First-principles data

compound & symmetry & theory & computed VBM–CBM gap [eV] \\
\hline
orthorhombic In3Sb & Pmmm, #47 & HSE & 0.0 \\
orthorhombic CaInBr3 & Cmcm, #63 & HSE & 3.8 \\
Sc2Ru12Si7 & P-6 & r²SCAN & 0.0 \\
NaBiWTeO8 & I-4 & HSE & 4.4 \\